When a neutral Li interstitial in M'-YTaO4 (space group P2/c) (24-atom cell, from the pure elements) is calculated with PBEsol, the defect formation enthalpy ΔHf is 1.00 eV. We ran PBEsol on a neutral Mg antisite on the Si site (MgSi) in MgIr2Si (magnesium iridium silicide) (space group Fm-3m, No. 225) (relative to the pure elements, supercell of 32 atoms) and found that its defect formation enthalpy ΔHf is -0.45 eV. We ran PET-OMAD-S (machine-learned potential) on a neutral Nb antisite on the W site (NbW) in WNbS2Se2 (space group P-6m2, No. 187) (relative to the pure elements, supercell of 24 atoms) (remark: doubtful: it includes the strain energy of another functional's geometry) and found that its defect formation enthalpy ΔHf is -1.22 eV. We ran PBE on a neutral Sn-site vacancy (VSn) in normal spinel Zn2SnO4 (space group Fd-3m, No. 227) (relative to the pure elements, supercell of 28 atoms) and found that its defect formation enthalpy ΔHf is 8.35 eV.